Calculations on Pt3Ag2 (R-3m) with r²SCAN yield a Pt 5d contribution to N(EF) in states per eV per Pt atom of 1.02 and an Ag 4d contribution to N(EF) in states per eV per Ag atom of 0.10. With r²SCAN, we obtain for NiPd₂Pt₆ (C2/m) a Ni 3d contribution to N(EF) in states per eV per Ni atom of 1.30, a Pd 4d contribution to N(EF) in states per eV per Pd atom of 0.94 and a Pt 5d contribution to N(EF) in states per eV per Pt atom of 1.12. With r²SCAN, we obtain for Fe₄Co₅ (I4/mmm) a Fe 3d contribution to N(EF) in states per eV per Fe atom of 0.40 and a Co 3d contribution to N(EF) in states per eV per Co atom of 0.59. With r²SCAN, we obtain for La₃Ni (P2₁/m) a La 5d contribution to N(EF) in states per eV per La atom of 1.06, a La 4f contribution to N(EF) in states per eV per La atom of 0.12 and a Ni 3d contribution to N(EF) in states per eV per Ni atom of 0.32. Calculations on SrZn₂GaAl (I4mm) with r²SCAN yield a Sr 4d contribution to N(EF) in states per eV per Sr atom of 0.41, a Zn 3d contribution to N(EF) in states per eV per Zn atom of 0.012, a Ga 4s contribution to N(EF) in states per eV per Ga atom of 0.037, a Ga 4p contribution to N(EF) in states per eV per Ga atom of 0.45 and an Al 3p contribution to N(EF) in states per eV per Al atom of 0.43. With r²SCAN, we obtain for Mg₆In₂N (P4/mmm) an In 5s contribution to N(EF) in states per eV per In atom of 0.059, an In 5p contribution to N(EF) in states per eV per In atom of 0.77 and a N 2p contribution to N(EF) in states per eV per N atom of 0.17. With r²SCAN, we obtain for Ba₂Au₁₂Ga₇ (P3̄) a Ba 5d contribution to N(EF) in states per eV per Ba atom of 0.57, an Au 5d contribution to N(EF) in states per eV per Au atom of 0.11, a Ga 4s contribution to N(EF) in states per eV per Ga atom of 0.11 and a Ga 4p contribution to N(EF) in states per eV per Ga atom of 0.58. With r²SCAN, we obtain for Hf₄NbN₅ (I4/m) a Hf 5d contribution to N(EF) in states per eV per Hf atom of 0.28, a Nb 4d contribution to N(EF) in states per eV per Nb atom of 0.63 and a N 2p contribution to N(EF) in states per eV per N atom of 0.075. Calculations on SrNi₂Sb₂ (P4/nmm) with r²SCAN yield a Sr 4d contribution to N(EF) in states per eV per Sr atom of 0.38, a Ni 3d contribution to N(EF) in states per eV per Ni atom of 0.73, a Sb 5s contribution to N(EF) in states per eV per Sb atom of 0.063 and a Sb 5p contribution to N(EF) in states per eV per Sb atom of 0.42. With r²SCAN, we obtain for CoPt₉Zn₂ (P4/mmm) a Co 3d contribution to N(EF) in states per eV per Co atom of 0.53, a Pt 5d contribution to N(EF) in states per eV per Pt atom of 0.80 and a Zn 3d contribution to N(EF) in states per eV per Zn atom of 0.008. With r²SCAN, we obtain for Ti₂Rh₅Ga (Pbam) a Ti 3d contribution to N(EF) in states per eV per Ti atom of 0.26, a Rh 4d contribution to N(EF) in states per eV per Rh atom of 0.68, a Ga 4s contribution to N(EF) in states per eV per Ga atom of 0.016 and a Ga 4p contribution to N(EF) in states per eV per Ga atom of 0.18. Calculations on WMnPt₄ (P4/mmm) with r²SCAN yield a W 5d contribution to N(EF) in states per eV per W atom of 0.71, a Mn 3d contribution to N(EF) in states per eV per Mn atom of 0.23 and a Pt 5d contribution to N(EF) in states per eV per Pt atom of 0.40. Calculations on CaNi6In6 (Immm) with r²SCAN yield a Ca 3d contribution to N(EF) in states per eV per Ca atom of 0.41, a Ni 3d contribution to N(EF) in states per eV per Ni atom of 0.70, an In 5s contribution to N(EF) in states per eV per In atom of 0.050 and an In 5p contribution to N(EF) in states per eV per In atom of 0.40. Calculations on Ta4GaGeC2 (P-6m2) with r²SCAN yield a Ta 5d contribution to N(EF) in states per eV per Ta atom of 0.47, a Ga 4s contribution to N(EF) in states per eV per Ga atom of 0.031, a Ga 4p contribution to N(EF) in states per eV per Ga atom of 0.15, a Ge 4s contribution to N(EF) in states per eV per Ge atom of 0.030, a Ge 4p contribution to N(EF) in states per eV per Ge atom of 0.33 and a C 2p contribution to N(EF) in states per eV per C atom of 0.083. Calculations on LaMg₅Ag₄ (P4/mmm) with r²SCAN yield a La 5d contribution to N(EF) in states per eV per La atom of 1.68, a La 4f contribution to N(EF) in states per eV per La atom of 0.20 and an Ag 4d contribution to N(EF) in states per eV per Ag atom of 0.028. With r²SCAN, we obtain for WCoPt₂ (I4/mmm) a W 5d contribution to N(EF) in states per eV per W atom of 1.46, a Co 3d contribution to N(EF) in states per eV per Co atom of 0.70 and a Pt 5d contribution to N(EF) in states per eV per Pt atom of 0.42. With r²SCAN, we obtain for CoNi₃Si₈ (Pm3̄m) a Co 3d contribution to N(EF) in states per eV per Co atom of 0.11, a Ni 3d contribution to N(EF) in states per eV per Ni atom of 0.13 and a Si 3p contribution to N(EF) in states per eV per Si atom of 0.086. Calculations on Li₃Ta₁₂O₃₁ (Pm) with r²SCAN yield a Ta 5d contribution to N(EF) in states per eV per Ta atom of 0.022 and an O 2p contribution to N(EF) in states per eV per O atom of 0.001. Calculations on VCrGeC (P3̄m1) with r²SCAN yield a V 3d contribution to N(EF) in states per eV per V atom of 1.09, a Cr 3d contribution to N(EF) in states per eV per Cr atom of 0.62, a Ge 4s contribution to N(EF) in states per eV per Ge atom of 0.021, a Ge 4p contribution to N(EF) in states per eV per Ge atom of 0.23 and a C 2p contribution to N(EF) in states per eV per C atom of 0.058. With r²SCAN, we obtain for La₂Pd₄AuZn₃ (P4̄m2) a La 5d contribution to N(EF) in states per eV per La atom of 0.92, a La 4f contribution to N(EF) in states per eV per La atom of 0.090, a Pd 4d contribution to N(EF) in states per eV per Pd atom of 0.15, an Au 5d contribution to N(EF) in states per eV per Au atom of 0.077 and a Zn 3d contribution to N(EF) in states per eV per Zn atom of 0.009. Calculations on Sc2MgPd2Zn2 (C2/m) with r²SCAN yield a Sc 3d contribution to N(EF) in states per eV per Sc atom of 1.01, a Pd 4d contribution to N(EF) in states per eV per Pd atom of 0.11 and a Zn 3d contribution to N(EF) in states per eV per Zn atom of 0.010. With r²SCAN, we obtain for Ca₂NiPdZn (Imm2) a Ca 3d contribution to N(EF) in states per eV per Ca atom of 0.33, a Ni 3d contribution to N(EF) in states per eV per Ni atom of 0.39, a Pd 4d contribution to N(EF) in states per eV per Pd atom of 0.11 and a Zn 3d contribution to N(EF) in states per eV per Zn atom of 0.010. With r2SCAN+rVV10, we obtain for PtRhTe₂ (R3m) a Pt 5d contribution to N(EF) in states per eV per Pt atom of 0.26, a Rh 4d contribution to N(EF) in states per eV per Rh atom of 0.58, a Te 5s contribution to N(EF) in states per eV per Te atom of 0.023 and a Te 5p contribution to N(EF) in states per eV per Te atom of 0.54. Calculations on RhIrPd (Pmmn) with r²SCAN yield a Rh 4d contribution to N(EF) in states per eV per Rh atom of 1.80, an Ir 5d contribution to N(EF) in states per eV per Ir atom of 1.15 and a Pd 4d contribution to N(EF) in states per eV per Pd atom of 1.09. Calculations on CaNi₂Ge (P6₃/mmc) with r²SCAN yield a Ca 3d contribution to N(EF) in states per eV per Ca atom of 0.24, a Ni 3d contribution to N(EF) in states per eV per Ni atom of 0.57, a Ge 4s contribution to N(EF) in states per eV per Ge atom of 0.023 and a Ge 4p contribution to N(EF) in states per eV per Ge atom of 0.40. With r²SCAN, we obtain for Ta₃WRu (Cmcm) a Ta 5d contribution to N(EF) in states per eV per Ta atom of 0.23, a W 5d contribution to N(EF) in states per eV per W atom of 0.17 and a Ru 4d contribution to N(EF) in states per eV per Ru atom of 0.19. Calculations on TiFeAs (P6̄2m) with r²SCAN yield a Ti 3d contribution to N(EF) in states per eV per Ti atom of 0.77, a Fe 3d contribution to N(EF) in states per eV per Fe atom of 0.50, an As 4s contribution to N(EF) in states per eV per As atom of 0.005 and an As 4p contribution to N(EF) in states per eV per As atom of 0.072. With r²SCAN, we obtain for Rh₅PdGa₄ (P4/mmm) a Rh 4d contribution to N(EF) in states per eV per Rh atom of 0.74, a Pd 4d contribution to N(EF) in states per eV per Pd atom of 1.24, a Ga 4s contribution to N(EF) in states per eV per Ga atom of 0.017 and a Ga 4p contribution to N(EF) in states per eV per Ga atom of 0.088. With r²SCAN, we obtain for Zr4FeSi (P4/mcc) a Zr 4d contribution to N(EF) in states per eV per Zr atom of 0.58, a Fe 3d contribution to N(EF) in states per eV per Fe atom of 0.53 and a Si 3p contribution to N(EF) in states per eV per Si atom of 0.13. Calculations on Y₆ZnSe₅ (C2/m) with r²SCAN yield an Y 4d contribution to N(EF) in states per eV per Y atom of 0.51, a Zn 3d contribution to N(EF) in states per eV per Zn atom of 0.021 and a Se 4p contribution to N(EF) in states per eV per Se atom of 0.063. With r²SCAN, we obtain for Y₄CuSn₈ (Pmm2) an Y 4d contribution to N(EF) in states per eV per Y atom of 0.50, a Cu 3d contribution to N(EF) in states per eV per Cu atom of 0.13, a Sn 5s contribution to N(EF) in states per eV per Sn atom of 0.041 and a Sn 5p contribution to N(EF) in states per eV per Sn atom of 0.26. With r2SCAN+rVV10, we obtain for La₅Sb₂AsN (P4/mmm) a N 2p contribution to N(EF) in states per eV per N atom of 0.049.